Simulation summary

short-circuited Pt(001)/BaTiO$_3$(001)/Pt(001) capacitor with a tetragonal P4mm film, film: 17 cation layers, termination: TiO$_2$, biaxial strain: -2%, electrodes: Pt (fcc) strained to the film, model: abrupt single-domain by r2SCAN+rVV10 (remark: not checked against measurements; carriers spilled into the film in r2SCAN+rVV10, so barriers and fields reflect a pinned band edge, not the interface) => out-of-plane polarization in the film's middle as a share of the bulk's 87 %
orthorhombic (Pca2_1) ZrO$_2$(001) ferroelectric capacitor with Nb(110) electrodes at zero bias, 8 cation layers thick, bcc Nb strained to match the film, single domain with abrupt interfaces, polarization relative to cubic fluorite by r2SCAN+rVV10 (remark: not checked against measurements) => out-of-plane polarization in the film's middle as a share of the bulk's 93 %
zero-bias junction of FE ZrO$_2$(001) (Pca2_1) with Mo-terminated MoN(0001) on both sides, thickness 8 cation planes, NiAs-structured MoN strained in plane to the ferroelectric, atomically sharp interfaces, monodomain, polarization with respect to the cubic fluorite phase by r2SCAN+rVV10 (remark: not checked against measurements; the electrode is strained by up to 7.6%) => out-of-plane polarization in the film's middle as a share of the bulk's 117 %
(0001)-oriented wurtzite Al$_{0.67}$Sc$_{0.33}$N between shorted (111)-oriented aluminum electrodes, 8 cation planes thick, ordered alloy with zigzag chains of the rarer cation, fcc Al strained to fit the film, abrupt single-domain model, with 1/3 N removed for each outermost cation at its top interface, polarized away from the top interface by r2SCAN+rVV10 (remark: not checked against measurements) => out-of-plane polarization in the film's middle as a share of the bulk's 101 %
zero-bias junction of FE Hf$_{0.5}$Zr$_{0.5}$O$_2$(001) (Pca2_1) with O-terminated RuO$_2$(100) on both sides, 8 cation planes thick, ordered alloy, rutile RuO2 strained to fit the film, abrupt single-domain model, polarization counted from cubic fluorite by r2SCAN+rVV10 (remark: not checked against measurements; the film became distorted at an interface) => out-of-plane polarization in the film's middle as a share of the bulk's 64 %
MFM capacitor at 0 V (ferroelectric: Pca21 Hf$_{0.5}$Zr$_{0.5}$O$_2$ (111), both electrodes: N-terminated VN (111)), ordered alloy, 6 cation layers thick, VN (NaCl structure) strained to the film's in-plane lattice, single-domain state, abrupt interfaces, polarization zero at cubic fluorite by r2SCAN+rVV10 (remark: not checked against measurements; the electrode is strained by up to 6.9%; an electrode reconstructed) => out-of-plane polarization in the film's middle as a share of the bulk's 92 %
short-circuited SrRuO$_3$/BaTiO$_3$/SrRuO$_3$ (001) capacitor with a tetragonal P4mm film and RuO$_2$-terminated electrodes, 21 cation layers, BaO-terminated, cubic perovskite SrRuO$_3$ strained to match the film, abrupt interfaces, single domain by r2SCAN+rVV10 (remark: not checked against measurements; a band edge is near the Fermi level in r2SCAN+rVV10, so carriers may spill into the film) => out-of-plane polarization in the film's middle as a share of the bulk's 72 %
a shorted capacitor of polar (Pca21) Hf0.5Zr0.5O2 (001) between W(110) electrodes, 8 cation planes thick, ordered alloy, bcc W strained to fit the film, abrupt single-domain model, polarization counted from cubic fluorite, with Ti in place of all the outermost cations at its top interface, polarized away from the top interface by r2SCAN+rVV10 (remark: not checked against measurements) => out-of-plane polarization in the film's middle as a share of the bulk's 103 %